Computed values

Formula & Space group & System & Theory & Remark & Result \\
\hline
tin-doped ZrO$_2$ in the polar Pca2_1 phase, Sn on 6.25% of cation sites & - & unstressed, one Zr$_{30}$Sn$_2$O$_{64}$ SQS, +P to −P along the lowest unconstrained path located, 32 f.u. switched & HSE06 on r2SCAN+rVV10 geometries & the saddle is unconfirmed & calculated energy band gap (at the transition state) 5.6 eV \\
gaseous AsEt2⁺ & - & cation of: diethylarsenic & ωB97M-V//ωB97X-D3(BJ) & - & ground state multiplicity M 1 \\
diamond-cubic Ge & No. 227 & (F$_\text{i}$–V$_\text{Ge}$) defect complex, total spin moment of 0 μB in the +1 charge state and 1 μB in the 0 charge state & HISS & - & mass-weighted displacement ΔQ between charge states +1 and 0 3.95 amu^½ Å; maximum displacement of any atom between the q = +1 and q = 0 geometries 0.40 Å \\
thermal ALD of NiAl on Al/Ni-terminated NiAl(110) using Ni(CH2CHCH2)2, AlCl3 and H2 in sequence & - & doses: 10 Pa for 2 s then 100 Pa for 10 s then 100 Pa for 10 s, with 5 s purges & a mean-field microkinetic model on RPBE//rev-vdW-DF2 (worse than guessing on published processes) & this model missed its lab check; growth from the precursor alone may be false; the model has no sink for the precursor's carbon, so any that stays limits growth; no growth of NiAl; that may be false, as this functional puts deposition too far uphill; not yet steady & net Al GPC at 400 °C -0.0085 atoms/nm²; net Ni GPC at 400 °C -0.0074 atoms/nm² \\
amorphous Si3N4 with 4.3 NH2 and 4.3 NH per nm² & - & reaction N-H* + Ru(EtCp)(NC4H4) → N-Ru(EtCp)* + pyrrole (Ru(EtCp)(NC4H4) = (ethylcyclopentadienyl)(pyrrolyl)ruthenium) at a full inhibitor layer of acetylacetone (enol) (bound by Hacac + NH2* → C5H7O2* + NH3; 3.4 per nm²), 1.16 nm² cell, gas at 10 Pa & transition-state theory on r2SCAN+rVV10 & not checked against measurements; from a constrained structure, not a true saddle; its edge-sharing tetrahedra may be unusually reactive; one patch of a glass that a learned potential made; the final products' energy is unknown; the slab has a lower form; with estimated vibrations & common logarithm of the net per-site reaction rate in s⁻¹ at 150 °C, competition from other reactions ignored -63.3; common logarithm of the net per-site reaction rate in s⁻¹ at 250 °C, competition from other reactions ignored -51.6; common logarithm of the net per-site reaction rate in s⁻¹ at 350 °C, competition from other reactions ignored -43.6 \\
gaseous MoMeCl3 & - & name: trichloro(methyl)molybdenum & ωB97X-D3(BJ) & - & distance between the molybdenum and carbon atoms 2.060 Å; Mo–Cl interatomic distance (central atom to ligand) 2.235 Å; C-Mo-Cl bond angle 104 degrees; smallest angle between two Mo–Cl bonds at the same Mo atom 114 degrees; largest ∠Cl–Mo–Cl 115 degrees \\
underdense amorphous InGaZnO$_4$ of density 5.53 g/cm³ & - & O atom (bonded to 1 In and 2 Ga at 1.85 to 2.20 Å), quenched, defect-free, sample ID 3 & r2SCAN & such values missed their lab check; a learned potential made the glass & ¹⁷O quadrupolar coupling constant C_Q 5.52 MHz; quadrupole asymmetry parameter η 0.31 \\
Pt(MeCp)Me3 adsorbed on bare TiN(111), ending in Ti & - & coverage 1.08 per nm², intact & r2SCAN+rVV10 & partly dissociated, with a bond stretched by over 18%; the slab's magnetism is unchecked; the slab's magnetism is probably much exaggerated; at best metastable, as a reacted form is lower in r2SCAN+rVV10 & shortest C(adsorbate)-Ti(surface) bond length 2.06 Å; shortest H(adsorbate)-Ti(surface) bond length 2.00 Å; largest adsorption-induced change in Pt-C bond length 1.212 Å; largest change in C–C bond distance upon adsorption 0.113 Å; largest adsorption-induced change in C-H bond length 0.066 Å \\
siloxane-bridged (0001) surface of α-quartz SiO$_2$, initially bare, after substitution of 2 F for each of 0.7 O atoms per nm² & - & reaction O(surface) + F2(g) → 2 F(surface) + 1/2 O2(g), A = 1.44 nm² per surface cell & HSE06//r2SCAN+rVV10 & not checked against measurements & cumulative average reaction energy up to this coverage, starting from zero -4.93 eV \\
cyclo[CH2CH2CH2CHCHCH] adsorbed on Ru(10-15) & - & - & rev-vdW-DF2 & this method missed its lab check & formation energy (reference species: CH$_4$(g), H$_2$(g)) 3.34 eV \\
a parallel bilayer of InSe sliding from AbbA BccB to AbbA CaaC stacking & - & at +2% biaxial strain, sites lettered from the bottom, anions in capitals & rev-vdW-DF2 & the same calculation in r2SCAN+rVV10 missed its lab check; sensitive to the choice of valence shells & shear soliton width (Frenkel-Kontorova model) 3.16 nm \\
2×1-reconstructed Si(001), otherwise H-terminated & - & reaction Ge2H6(g) → GeH3* + GeH3* (dissociative adsorption) at neighbouring atoms of two dimers in one row (bare Ge and bare Ge), lateral cell area of 2.36 nm² & r2SCAN+rVV10 & not checked against measurements & adsorption energy before reaction (negative if bound) -0.47 eV; energy of the product relative to the separated reactants -2.41 eV \\
bixbyite In2O3 & Ia-3 & Ni on In's site, on the In site with 6 O neighbours at a mean 2.18 Å, net spin 0 μB at charge +1 and 1 μB at charge 0 & HISS & this method missed its lab check & (+/0) CTL above the VBM 1.13 eV; donor ionization energy (+/0) 2.41 eV \\
β-Ga2O3 & C2/m & H on O's site, threefold (two tetrahedral Ga neighbors) O site, charge +1, no free-carrier scattering, 1e20 defects/cm³, 300 K, relaxation-time approximation & HSE06 (partly with r2SCAN force constants) + T-matrix and Boltzmann transport & the same calculation in r2SCAN missed its lab check on dopants that give free carriers; the defect's scattering is probably a little low & phonon frequency at 50% cumulative lattice thermal conductivity 2.1 THz; phonon mean free path Λ corresponding to a normalized cumulative thermal conductivity of 50% 77 nm \\
GB diffusion of Te in the Σ5 (210)[001] symmetric tilt GB of fcc Ag & - & - & r2SCAN & this method missed its lab check & total activation energy for diffusion along [1-20] 0.76 eV \\
gaseous TaBr5 & - & p = 10 Pa, p(N$_2$) = 100 Pa & unimolecular rate theory on CCSD(T)//PBE0-D3(BJ) & the same calculation in ωB97M-V missed its lab check on main-group rates & log10 of an upper bound on the summed rates of all one-step unimolecular decomposition channels in s⁻¹ at 100 °C -20.7; log10 of an upper bound on the summed rates of all one-step unimolecular decomposition channels in s⁻¹ at 200 °C -12.8; log10 of an upper bound on the summed rates of all one-step unimolecular decomposition channels in s⁻¹ at 300 °C -7.7; log10 of an upper bound on the summed rates of all one-step unimolecular decomposition channels in s⁻¹ at 400 °C -4.2; minimum possible temperature for the overall single-step unimolecular decomposition rate to reach 0.01 s⁻¹ 490 °C \\
amorphous In-Ga-Zn-O (In:Ga:Zn = 4:2:3) & - & O atom (neighbours Ga at 1.81 Å (which has 4 O), Ga at 1.85 Å (4 O), Zn at 2.13 Å (4 O), In at 2.35 Å (6 O); 3.1 Å from the defect) at an O vacancy (charge +2; the missing O was bonded to 1 In, 1 Ga and 2 Zn; nearest metals Zn at 2.3 Å, Zn at 2.3 Å, Ga at 2.9 Å, Ga at 3.2 Å and In at 3.7 Å), smeared by 1 eV, energy axis anchored to the peak position measured for ZnO & LAK with a full core hole on r2SCAN geometries & not checked against measurements; a learned potential made the glass; includes a lasting rearrangement of the glass & O K-edge XAS peak cross-section (1st of 2 peaks) 1.26 Mb; absolute height of the 2nd of 2 peaks in the oxygen K-edge absorption spectrum 0.54 Mb \\
defect complex of Sn_Ga and H near the interface of amorphous HfO$_2$ on amorphous InGaZnO$_4$ & - & distance from interface 1 into the amorphous InGaZnO$_4$: 6.2 Å & TASK & one site in one model; shallow levels aren't counted & lowest-formation-energy charge state with the Fermi level at the valence band edge of amorphous InGaZnO$_4$ 2 e; stable defect charge for the Fermi level at the bottom of the conduction band of amorphous InGaZnO$_4$ 0.00 e \\
bare W(110) & - & reaction AlMe2(OiPr) → AlC4H10O* + CH3* (AlMe2(OiPr) = isopropoxodimethylaluminium) at a full inhibitor layer of bis(dimethylamino)dimethylsilane (bound by SiMe2(NMe2)2 → SiC4H12N* + C2H6N*; 1.3 per nm²), less one molecule per cell,, 1.48 nm² cell, gas at 10 Pa & transition-state theory on optB88-vdW//r2SCAN+rVV10 & not checked against measurements; the product can fall back, so it assumes a further step that takes 1 s; with estimated vibrations & common logarithm of the net per-site reaction rate in s⁻¹ at 150 °C, competition from other reactions ignored 2.2; common logarithm of the net per-site reaction rate in s⁻¹ at 250 °C, competition from other reactions ignored 1.7; common logarithm of the net per-site reaction rate in s⁻¹ at 350 °C, competition from other reactions ignored 1.5 \\
thermally activated ALD of PtSi using Pt(PF$_3$)$_4$/SiCl$_4$/H$_2$ cycles on PtSi(011) terminated by silicon (cell edges b < a < c) & - & doses: 10 Pa for 2 s then 100 Pa for 10 s then 100 Pa for 10 s, with 5 s purges & a mean-field microkinetic model on rev-vdW-DF2 (worse than guessing on published processes) & this model missed its lab check; growth from the precursor alone may be false; saturation is unsure, as dense layers rebuild the surface; unlimited, CVD-like growth from an endless supply of gas, off the film's composition & net Pt GPC at 300 °C 0.94 atoms/nm²; net Si GPC at 300 °C 0.00 atoms/nm²; net Pt GPC at 400 °C 1.9 atoms/nm²; net Si GPC at 400 °C 0.065 atoms/nm² \\
the reaction SiF2(CH3)2* → SiF2CH3* + CH3* on Mo(110) & - & - & r2SCAN+rVV10//rev-vdW-DF2 & the same calculation in rev-vdW-DF2 missed its lab check; DFT didn't follow the whole path & transition-state energy relative to the adsorbed reactant 0.51 eV; transition-state energy referenced to the vapor-phase reactant -0.08 eV \\
HfZrO4 & Pc & vacancy of Hf next to a vacancy of O, polar orthorhombic phase, Hf and Zr in alternate (001) planes, charge -3, spin 1/2, on the O site with 2 Hf and 1 Zr at a mean 2.11 Å, about C1 symmetry, nucleus: Hf with 7 O at 2.04 to 2.24 Å, 3.4 Å from the atom with the most spin & HSE06 & - & Voronoi atomic spin population ρ 0.004 electrons; N$_d$↑ − N$_d$↓ in the atom's PAW sphere 0.004 electrons \\
the gas-phase dissociation SnF2Cl2 → SnFCl2 + F & - & - & B2GP-PLYP-D3(BJ)//ωB97X-D3(BJ) & not checked against measurements & BDE(0 K) 4.54 eV \\
bare wz-ZnO(10-10) & - & reaction ZnCl2(NH3)* + NH3(g) → ZnCl2(NH3)2* at a top Zn atom (originally bonded to 3 O), A = 1.34 nm² per surface cell & RPBE//r2SCAN+rVV10 & not checked against measurements; a state may be metastable & ligand-uptake reaction energy -0.72 eV \\
monoclinic HfO2 & P21/c & Li on Hf's site, charge -2, spin 1/2, about C1 symmetry, nucleus: Hf with 7 O at 2.04 to 2.26 Å, 4.76 Å from the atom with the most spin & HSE06 & this charge is never the stable one; the isotropic part lacks core polarization & hafnium-177 hyperfine interaction tensor eigenvalue closest to zero 0.34 MHz; ¹⁷⁷Hf A-tensor eigenvalue of intermediate magnitude 0.38 MHz; principal component of A(¹⁷⁷Hf) with the largest absolute value 1.94 MHz \\
gas-phase reaction SiBr2(CH3)2 → SiBr2CH3 + CH3 & - & - & PBE0-D3(BJ) & not checked against measurements & Δ$_r$H(298 K) 367.9 kJ/mol; entropy change of the reaction at 298 K and 1 bar 171 J/(mol K) \\
the gas-phase dissociation HfCl(OMe)2 → Hf(OMe)2 + Cl & - & - & PBE0-D3(BJ)//ωB97X-D3(BJ) & not checked against measurements & BDE(0 K) 5.22 eV \\
gas-phase DEA reaction ZrFCl + e⁻ → ZrCl⁻ + F & - & - & CCSD(T)//ωB97X-D3(BJ) & not checked against measurements & thermochemical threshold at 0 K 5.66 eV \\
gas-phase reaction [GaMe2(OH)]2 → 2 GaMe2(OH) & - & - & CCSD(T)//PBE0-D3(BJ) & not checked against measurements & reaction enthalpy for dissociation at 298 K 180.6 kJ/mol \\
Ca-doped m-HfO$_2$ (P21/c), 3.12 cat% Ca, with 1.56% compensating O vacancies & - & in-plane cell vectors of the polar phase's (111) plane scaled by +3% biaxial strain, own orientation of lowest energy, one special quasi-random Hf$_{31}$CaO$_{63}$ cell & r2SCAN+rVV10 & - & unit-cell volume per cation site 33.78 Å3; σ$_{in}$-plane, mean (+ tensile, − compressive) 0.5 GPa \\
O_i in a-In-Ga-Zn-O (In:Ga:Zn = 1:4:1) & - & E$_F$ at the CBM, referenced to ½O$_2$ & DD-PBE0 & a learned potential made the glass; not checked against measurements, and a related check on crystals missed & site-to-site variation (standard deviation) of ΔH$_f$ for the defect with charge 0 0.33 eV; site-to-site variation (standard deviation) of ΔH$_f$ for the defect with charge -2 0.46 eV \\
Si(111) surface with each topmost Si atom bonded to one H atom & - & etch step (*Si)3Si(NH2) + HF(g) → (*Si)2SiF(NH2) + *SiH (HF breaking the Si-Si back bond), 1.15 nm² slab model & r2SCAN+rVV10 & - & final-state length of the newly formed Si–F bond 1.62 Å; final-state length of the newly formed Si–H bond 1.49 Å \\